Simulation summary

According to LAK on r²SCAN geometries, an O atom (bonded to 1 In, 1 Ga and 2 Zn; 3.73 Å from the defect) at an O vacancy (charge 0; the missing O was bonded to 1 In, 1 Ga and 2 Zn; nearest metals Ga at 1.6 Å, Zn at 1.9 Å, Zn at 2.5 Å, In at 2.5 Å and Ga at 3.5 Å) in InGaZnO₄ quenched into the amorphous state at 3 K ps⁻¹ (remark: such values missed their lab check; a learned potential made the glass) has a quadrupole coupling C_Q of ¹⁷O of 2.22 MHz.